Crystal & Symmetry & Functional & Bulk modulus [GPa] \\
\hline
FeIrMg & Cmcm, No. 63 & DFT (r2SCAN) & 149 \\
TaW7 & Im-3m, No. 229 & DFT (r2SCAN) & 308 \\
Ta2NiGe & P21/m & DFT (r2SCAN) & 219 \\
AsCu3S4 & P-43m, No. 215 & DFT (r2SCAN) & 80 \\
RbC4O4N3H2 & P-1 & DFT (r2SCAN) & 18 \\
Sc2AlH2 & I4/mmm & DFT (r2SCAN) & 89 \\
6H hexagonal perovskite Ba3Cr2MoO9 & - & DFT (r2SCAN) & 141 \\
BEuRh3 & Pm-3m, No. 221 & r2SCAN+rVV10 & 178 \\
Cs3Cu4O32RbS8 & P-1, No. 2 & r2SCAN+U & 36 \\
ZrSi29N40 & Pm & DFT (r2SCAN) & 246 \\
CuOZr3 & Cmcm, No. 63 & r2SCAN+rVV10 & 154 \\
HfZn3 & Cmcm & DFT (r2SCAN) & 115 \\
AuCu18P18Sr17 & C2, No. 5 & DFT (r2SCAN) & 70 \\
MgMnTe2 & P-3m1, No. 164 & r2SCAN+rVV10 & 55 \\
AlSe2Y4 & Cmcm, No. 63 & DFT (r2SCAN) & 68 \\
GdIn5Ni & P4/mmm, No. 123 & DFT (r2SCAN) & 70 \\